{"formula": "Cu2FeSe3", "sg": "#187", "xc": "DFT (PBE)", "remark": "not the ground state", "near-Fermi-level density of states (DOS, window half-width ≈ 0.4 eV) [states/eV per atom]": 0.682, "spin polarisation near the Fermi level [%]": -52.95, "highest spin moment of any atom [μB]": 2.858}
{"formula": "Ge5Si6C5", "sg": "#8", "case": "under 4 GPa", "xc": "DFT-LDA", "near-Fermi-level density of states (DOS, window half-width ≈ 0.4 eV) [states/eV per atom]": 0.138}
{"formula": "Si6CGe5", "sg": "#156", "xc": "DFT (PBEsol)", "near-Fermi-level density of states (DOS, window half-width ≈ 0.4 eV) [states/eV per atom]": 0.089}
{"formula": "WRe3O12", "sg": "#25", "case": "+1.6% [100] uniaxial strain", "xc": "rVV10", "remark": "doubtful", "near-Fermi-level density of states (DOS, window half-width ≈ 0.4 eV) [states/eV per atom]": 0.347}
{"formula": "Ti2CuNiAl8", "sg": "#123", "xc": "DFT (PBE)", "near-Fermi-level density of states (DOS, window half-width ≈ 0.4 eV) [states/eV per atom]": 0.774, "spin polarisation near the Fermi level [%]": -5.92, "highest spin moment of any atom [μB]": 0.223}
{"formula": "TiV2NbO8", "sg": "#35", "case": "uniaxially strained by -3% along [001], zero transverse strain", "xc": "DFT (PBE)", "near-Fermi-level density of states (DOS, window half-width ≈ 0.4 eV) [states/eV per atom]": 0.363, "spin polarisation near the Fermi level [%]": 82.81, "highest spin moment of any atom [μB]": 1.303}
{"formula": "L12-ordered Fe3Pd", "case": "NM calculation", "xc": "SCAN", "near-Fermi-level density of states (DOS, window half-width ≈ 0.4 eV) [states/eV per atom]": 1.597, "E − E_FM (reference started ferromagnetic) [meV per Fe atom]": 972.7}
{"formula": "W2GeSiO8", "sg": "Cmm2", "xc": "r2SCAN meta-GGA", "near-Fermi-level density of states (DOS, window half-width ≈ 0.4 eV) [states/eV per atom]": 0.255}
{"formula": "vanadium dioxide", "sg": "#88", "case": "fixed NbO2 cell", "xc": "DFT (PBEsol)", "near-Fermi-level density of states (DOS, window half-width ≈ 0.4 eV) [states/eV per atom]": 0.544, "spin polarisation near the Fermi level [%]": 98.77, "highest spin moment of any atom [μB]": 1.217}
{"formula": "ordered Ta1.5Nb0.5C", "sg": "#8", "xc": "SCAN", "near-Fermi-level density of states (DOS, window half-width ≈ 0.4 eV) [states/eV per atom]": 0.280}
{"formula": "YMn3V3Ge6", "sg": "P6mm", "case": "on the lattice of YMn3Nb3Ge6", "xc": "DFT (PBEsol)", "near-Fermi-level density of states (DOS, window half-width ≈ 0.4 eV) [states/eV per atom]": 0.637, "spin polarisation near the Fermi level [%]": 2.80, "highest spin moment of any atom [μB]": 2.224}
{"formula": "NbWV2O8", "sg": "#10", "xc": "DFT (PBE)", "near-Fermi-level density of states (DOS, window half-width ≈ 0.4 eV) [states/eV per atom]": 0.496, "spin polarisation near the Fermi level [%]": 69.23, "highest spin moment of any atom [μB]": 1.632}